## SrInPaO$_5$ (C2/c)
r2SCAN shifted to the HSE06 gap results
refractive index at 589 nm (at 5° from c): 1.91
refractive index at 589 nm (nearly perpendicular to the bc plane): 1.92
refractive index at 589 nm (along b): 1.93

## LiBa2Ge3 (Fddd)
r2SCAN shifted to the HSE06 gap results
refractive index at 589 nm (along a): 3.37
refractive index at 589 nm (along b): 3.54
refractive index at 589 nm (along c): 3.39

## ordered Na$_{0.8}$Li$_{0.2}$NiO$_2$ (C2/m)
r2SCAN+U shifted to the HSE06 gap results
refractive index at 589 nm (at 26° from a): 2.12
refractive index at 589 nm (at 20° from c): 2.49
refractive index at 589 nm (along b): 2.74

## tungstic oxide (P6$_3$cm)
r2SCAN shifted to the HSE06 gap results
refractive index at 589 nm (across c): 2.26
refractive index at 589 nm (along c): 2.22
observed: WO3 (P21/c): refractive index 2.5 (single crystal, 298 K, mean of principal indices, modified Chaulnes method)

## NaCa$_2$ScTe$_4$ (P2/m)
r2SCAN+rVV10 shifted to the HSE06 gap results
refractive index at 589 nm (at 41° from c): 2.96
refractive index at 589 nm (along b): 3.04
refractive index at 589 nm (at 23° from a): 3.38

## PHF$_2$ (P2$_1$2$_1$2$_1$)
r2SCAN+rVV10 shifted to the HSE06 gap results
refractive index at 589 nm (along a): 1.94
refractive index at 589 nm (along b): 1.68
refractive index at 589 nm (along c): 1.63

## V$_2$O$_3$F$_3$ (P1)
r2SCAN+U shifted to the HSE06 gap results
refractive index at 589 nm (at 35° from b): 1.90
refractive index at 589 nm (at 35° from a): 2.30
refractive index at 589 nm (at 43° from c): 2.39

## orthorhombic VLi₂RbS₄ (Ama2, No. 40)
r2SCAN+rVV10 shifted to the HSE06 gap results
refractive index at 589 nm (along a): 2.31
refractive index at 589 nm (along b): 2.32
refractive index at 589 nm (along c): 2.39

## C$_{15}$H$_{13}$BrN$_2$ (P-1)
r2SCAN+rVV10 shifted to the HSE06 gap results
refractive index at 589 nm (at 35° from a): 1.61
refractive index at 589 nm (at 49° from b): 1.90
refractive index at 589 nm (at 28° from c): 2.25

## Ni(NO$_3$)$_2$·2H$_2$O (P2$_1$/c)
r2SCAN+U+rVV10 shifted to the HSE06 gap results
refractive index at 589 nm (along b): 1.57
refractive index at 589 nm (along c): 1.70
refractive index at 589 nm (along a): 1.80

## Y$_2$SiCl$_2$ (P-3m1)
r2SCAN+rVV10 shifted to the HSE06 gap results
refractive index at 589 nm (across c): 1.27
refractive index at 589 nm (along c): 3.12

## K$_2$ZrI$_4$Cl$_2$ (C2/m)
r2SCAN+rVV10 shifted to the HSE06 gap results
refractive index at 589 nm (at 29° from a): 2.03
refractive index at 589 nm (at 10° from c): 2.24
refractive index at 589 nm (along b): 2.26

## AgRhS$_2$ (P6$_3$/mmc)
r2SCAN shifted to the HSE06 gap results
refractive index at 589 nm (across c): 3.88
refractive index at 589 nm (along c): 4.67

## Rb$_2$In$_2$As$_2$O (C2/m)
r2SCAN+rVV10 shifted to the HSE06 gap results
refractive index at 589 nm (at 10° from a): 2.66
refractive index at 589 nm (nearly perpendicular to the ab plane): 3.01
refractive index at 589 nm (along b): 3.39

## LiScCl4 (P2/m)
r2SCAN+rVV10 shifted to the HSE06 gap results
refractive index at 589 nm (at 28° from c): 1.80
refractive index at 589 nm (along b): 1.85
refractive index at 589 nm (at 26° from a): 1.90

## rhombohedral Pb₂AgTlCl₆ (R3, No. 146)
r2SCAN+rVV10 shifted to the HSE06 gap results
refractive index at 589 nm (across c): 2.11
refractive index at 589 nm (along c): 2.07

## GdTb(PO$_4$)$_2$ (I-4m2)
r2SCAN shifted to the HSE06 gap results
refractive index at 589 nm (across c): 1.68
refractive index at 589 nm (along c): 1.75

## ordered Sn$_{0.8}$Ge$_{0.2}$Se (I4)
r2SCAN+rVV10 shifted to the HSE06 gap results
refractive index at 589 nm (across c): 5.64
refractive index at 589 nm (along c): 5.07

## AlVTe$_2$O$_8$ (P2$_1$/c)
r2SCAN+rVV10 shifted to the HSE06 gap results
refractive index at 589 nm (along b): 2.12
refractive index at 589 nm (at 46° from c): 2.14
refractive index at 589 nm (at 23° from a): 2.27

## BiGa2Se4 (P4/nnc)
r2SCAN+rVV10 shifted to the HSE06 gap results
refractive index at 589 nm (across c): 3.23
refractive index at 589 nm (along c): 3.10

## Na3Sr3Bi2Sb (P-62m)
r2SCAN shifted to the HSE06 gap+SOC results
refractive index at 589 nm (across c): 4.22
refractive index at 589 nm (along c): 3.55

## KTl2GaCl6 (P-3m1)
r2SCAN+rVV10 shifted to the HSE06 gap results
refractive index at 589 nm (across c): 1.82
refractive index at 589 nm (along c): 1.79

## Li$_2$V$_3$O$_6$ (P1)
r2SCAN+U shifted to the HSE06 gap results
refractive index at 589 nm (at 35° from b): 2.09
refractive index at 589 nm (nearly perpendicular to the bc plane): 3.01
refractive index at 589 nm (at 49° from c): 5.50

## RaSrSiS$_4$ (P2$_1$/m)
r2SCAN+rVV10 shifted to the HSE06 gap results
refractive index at 589 nm (along b): 2.20
refractive index at 589 nm (nearly perpendicular to the bc plane): 2.20
refractive index at 589 nm (at 10° from c): 2.24

## CsRb2Sb2Cl9 (P-3m1)
r2SCAN+rVV10 shifted to the HSE06 gap results
refractive index at 589 nm (across c): 2.13
refractive index at 589 nm (along c): 2.12

## lead(II) tellurite (P4$_1$)
r2SCAN shifted to the HSE06 gap results
refractive index at 589 nm (across c): 2.30
refractive index at 589 nm (along c): 2.26
observed: PbTeO3 (plumbotellurite, α, orthorhombic): refractive index 2.23 (at 589 nm)

## Na$_2$Bi(CO$_3$)(PO$_4$) (P2$_1$/m)
r2SCAN shifted to the HSE06 gap+SOC results
refractive index at 589 nm (along b): 1.74
refractive index at 589 nm (at 34° from a): 1.74
refractive index at 589 nm (at 35° from c): 1.80

## Sn$_2$PoSe$_6$ (C2/m)
r2SCAN+rVV10 shifted to the HSE06 gap results
refractive index at 589 nm (at 25° from c): 3.95
refractive index at 589 nm (at 38° from a): 4.52
refractive index at 589 nm (along b): 4.75

## NH$_4$VO(PO$_4$)·H$_2$O (P2$_1$)
r2SCAN+U+rVV10 shifted to the HSE06 gap results
refractive index at 589 nm (nearly perpendicular to the ab plane): 1.63
refractive index at 589 nm (along b): 1.68
refractive index at 589 nm (at 8° from a): 1.79

## K2SiS4 (C2/m)
r2SCAN+rVV10 shifted to the HSE06 gap results
refractive index at 589 nm (along b): 1.94
refractive index at 589 nm (at 11° from c): 1.97
refractive index at 589 nm (at 22° from a): 2.28

## Cs$_3$HgCl$_5$ (Pnma)
r2SCAN+rVV10 shifted to the HSE06 gap results
refractive index at 589 nm (along a): 1.71
refractive index at 589 nm (along b): 1.76
refractive index at 589 nm (along c): 1.73

## RbCoZnH$_6$ (P312)
r2SCAN shifted to the HSE06 gap results
refractive index at 589 nm (across c): 1.97
refractive index at 589 nm (along c): 1.79